DFT results

At the r²SCAN+rVV10 level, one triplet O2 molecule in organosilicate glass (SiCOH) with CH2 as a quarter of its bridges (modelled as Si32C16O48H32) (at one cell's bottleneck, in a ring of 8 Si, 2 C and 6 O atoms, centred 1.67 Å from the nearest atom of the undisturbed glass, closest contact O to H 2.32 Å) (remark: not checked against measurements; the glass is a bond-switching model; the search can miss sites where the gas takes an electron or reacts) shows a gas permeation barrier, taken as the maximum insertion energy along the easiest path through the glass with respect to the free gas of 0.37 eV, a diffusion barrier (highest point on the lowest-barrier path through the glass, relative to the lowest-energy site) of 0.66 eV and a permeation-barrier zero-point correction ΔE_ZPE of 0.04 eV. At the r²SCAN+rVV10 level, one NO molecule in amorphous phosphosilicate with a 1:8 phosphorus-to-silicon atom ratio (represented by Si32P4O74) (at the bottleneck of one simulation cell, within a ring of 7 Si, 2 P and 9 O, centered 1.5 Å from the nearest atom of the unperturbed glass, shortest contact N···O 2.16 Å) (remark: not checked against measurements; the glass is a bond-switching model; the search can miss sites where the gas takes an electron or reacts) shows a gas permeation barrier, taken as the maximum insertion energy along the easiest path through the glass with respect to the free gas of 0.76 eV, a diffusion barrier (highest point on the lowest-barrier path through the glass, relative to the lowest-energy site) of 1.11 eV and a permeation-barrier zero-point correction ΔE_ZPE of 0.05 eV. At the rev-vdW-DF2 on r²SCAN+rVV10 geometries level, one Ne atom in low-density amorphous form of SiO2 (at the bottleneck in one periodic cell, closest contact 2.96 Å between Ne of the gas and O of the glass, opening centred 2.95 Å from the nearest atom of the undisturbed structure) (remark: not checked against measurements; the glass is a bond-switching model; the top is approximate, as no saddle converged) shows a gas permeation barrier, taken as the maximum insertion energy along the easiest path through the glass with respect to the free gas of -0.05 eV and a diffusion barrier (highest point on the lowest-barrier path through the glass, relative to the lowest-energy site) of 0.03 eV. According to PBE0-D3(BJ) on r²SCAN+rVV10 geometries, one N2 molecule in hydrogenated amorphous silicon nitride (SiN:H) with 20% H (modelled as Si44N62H26) (at one cell's bottleneck, in a ring of 6 Si and 6 N atoms, centred 1.07 Å from the nearest atom of the undisturbed glass, closest contact N to H 2.14 Å) (remark: not checked against measurements; the glass is a bond-switching model; for the intact gas, which may also react with the glass) has a gas permeation barrier, taken as the maximum insertion energy along the easiest path through the glass with respect to the free gas of 3.54 eV and a diffusion barrier (highest point on the lowest-barrier path through the glass, relative to the lowest-energy site) of 3.93 eV. According to r²SCAN+rVV10, one Ne atom in porous organosilicate glass (SiCOH) with two methyl groups to three Si (modelled as Si27C18O45H54) (at one cell's bottleneck, centred 2.89 Å from the nearest atom of the undisturbed glass, closest contact Ne to H 2.91 Å) (remark: not checked against measurements; the glass is a bond-switching model; a lower path may be missing; the top is approximate, as no saddle converged) has a gas permeation barrier, taken as the maximum insertion energy along the easiest path through the glass with respect to the free gas of -0.06 eV, a diffusion barrier (highest point on the lowest-barrier path through the glass, relative to the lowest-energy site) of 0.05 eV and a permeation-barrier zero-point correction ΔE_ZPE of 0.00 eV. According to PBE0-D3(BJ) on r²SCAN+rVV10 geometries, one He atom in amorphous-phase Si4O5N2 (at the bottleneck of one simulation cell, within a ring of 7 Si, 1 N and 6 O, centered 1.94 Å from the nearest atom of the unperturbed glass, shortest contact He···O 2.20 Å) (remark: not checked against measurements; a learned potential made the glass) has a gas permeation barrier, taken as the maximum insertion energy along the easiest path through the glass with respect to the free gas of 0.57 eV and a diffusion barrier (highest point on the lowest-barrier path through the glass, relative to the lowest-energy site) of 0.61 eV. At the PBE0-D3(BJ) on r²SCAN+rVV10 geometries level, one triplet O2 molecule in a-SiOC (9 at.% C, H-free, Si42C10O64 supercell) (one simulation cell's bottleneck, Si12C1O11 ring, centered 2.94 Å from the closest atom of the pristine glass, closest contact O···O = 2.63 Å) (remark: not checked against measurements; the glass is a bond-switching model; the search can miss sites where the gas takes an electron or reacts; the barrier is only a lower bound for its path) shows a gas permeation barrier, taken as the maximum insertion energy along the easiest path through the glass with respect to the free gas of 0.14 eV and a diffusion barrier (highest point on the lowest-barrier path through the glass, relative to the lowest-energy site) of 0.35 eV. According to r²SCAN+rVV10, one HF molecule in hydrogenated amorphous SiCN with 39 atomic percent hydrogen (simulated as Si36N22C28H54) (at the bottleneck in one periodic cell, closest contact 1.97 Å between H of the gas and N of the glass, opening centred 1.35 Å from the nearest atom of the undisturbed structure) (remark: not checked against measurements; the glass is a bond-switching model; for the intact gas, which may also react with the glass; what the saddle joins is unconfirmed; the barrier is only a lower bound for its path; a lower path may be missing) has a gas permeation barrier, taken as the maximum insertion energy along the easiest path through the glass with respect to the free gas of 0.45 eV, a diffusion barrier (highest point on the lowest-barrier path through the glass, relative to the lowest-energy site) of 1.31 eV and a permeation-barrier zero-point correction ΔE_ZPE of 0.07 eV. According to PBE0-D3(BJ) on r²SCAN+rVV10 geometries, one triplet O2 molecule in amorphous SiO2 with one OH group to six Si (modelled as Si36O75H6) (at one cell's bottleneck, in a ring of 7 Si and 7 O atoms, centred 2.12 Å from the nearest atom of the undisturbed glass, closest contact O to H 2.20 Å) (remark: not checked against measurements; the glass is a bond-switching model; the search can miss sites where the gas takes an electron or reacts) has a gas permeation barrier, taken as the maximum insertion energy along the easiest path through the glass with respect to the free gas of 1.26 eV and a diffusion barrier (highest point on the lowest-barrier path through the glass, relative to the lowest-energy site) of 1.40 eV. At the r²SCAN+rVV10 level, one Xe atom in C96H54 model of a-C:H at 36 at% H (at the bottleneck in one periodic cell, closest contact 2.22 Å between Xe of the gas and H of the glass, opening centred 1.63 Å from the nearest atom of the undisturbed structure) (remark: not checked against measurements; the glass is a bond-switching model) shows a gas permeation barrier, taken as the maximum insertion energy along the easiest path through the glass with respect to the free gas of 3.67 eV, a diffusion barrier (highest point on the lowest-barrier path through the glass, relative to the lowest-energy site) of 4.13 eV and a permeation-barrier zero-point correction ΔE_ZPE of 0.02 eV. According to PBE0-D3(BJ) on r²SCAN+rVV10 geometries, one Ne atom in hydrogenated amorphous SiCN with 21 atomic percent hydrogen (simulated as Si46N32C26H28) (bottleneck in one cell, ring of 6 Si + 3 C + 3 N, center 0.69 Å from the closest atom of the pristine glass, closest contact d(Ne–H) = 2.15 Å) (remark: not checked against measurements; the glass is a bond-switching model; bonds of the glass change) has a gas permeation barrier, taken as the maximum insertion energy along the easiest path through the glass with respect to the free gas of 1.71 eV. At the r²SCAN+rVV10 level, one CH4 molecule in amorphous SiOCN with 11% H (modelled as Si40O40N18C10H14) (at one cell's bottleneck, in a ring of 8 Si, 1 C, 2 N and 5 O atoms, centred 2.04 Å from the nearest atom of the undisturbed glass, closest contact H to H 1.89 Å) (remark: not checked against measurements; the glass is a bond-switching model) shows a gas permeation barrier, taken as the maximum insertion energy along the easiest path through the glass with respect to the free gas of 0.54 eV, a diffusion barrier (highest point on the lowest-barrier path through the glass, relative to the lowest-energy site) of 0.88 eV and a permeation-barrier zero-point correction ΔE_ZPE of 0.12 eV. According to r²SCAN+rVV10, one triplet O2 molecule in organosilicate glass (SiCOH) with one methyl group to three Si (modelled as Si30C10O55H30) (at one cell's bottleneck, in a ring of 8 Si and 8 O atoms, centred 1.38 Å from the nearest atom of the undisturbed glass, closest contact O to H 2.36 Å) (remark: not checked against measurements; the glass is a bond-switching model; the search can miss sites where the gas takes an electron or reacts) has a gas permeation barrier, taken as the maximum insertion energy along the easiest path through the glass with respect to the free gas of 0.41 eV, a diffusion barrier (highest point on the lowest-barrier path through the glass, relative to the lowest-energy site) of 0.67 eV and a permeation-barrier zero-point correction ΔE_ZPE of 0.04 eV.